Computed values

ordered Hg0.5Zn0.5Te (P3m1); PET-OMat-S+D3(BJ) (machine-learned potential); lowest ω_opt(Γ) (< 0 if imaginary) 23.09 cm⁻¹